DFT results

formula  symmetry  method  remark  magnetic moment [μB per atom]
Zr3Co3Tl  Cmcm  r2SCAN  -  0.00
Ag2HgSnTeSe3  P1  r2SCAN  -  0.00
In4GeSb2Te  I-42m  r2SCAN  -  0.00
Ti3Mo13  C2/m  r²SCAN+rVV10  -  0.00
ZrFe3Si2  P6/mmm  r2SCAN  -  0.00
Ag3Hg2In3Te8  P-4  r2SCAN  -  0.00
Ca6ThO8  Fm-3m  r2SCAN  -  0.00
Sm5Ir2Bi  I4/mcm  r2SCAN  4f moments left out  0.00